First-principles data

DSH gives Ga₃Al₃InP₄Sb₃ (Cm) (+3% biaxial strain in the (001) plane) a computed lowest direct bandgap of 1.054 eV.
PBEsol gives Ag₃Ru₅ (Amm2) (on the lattice of Ru5Rh3) a ρ(300 K) of 51.1 μΩ·cm.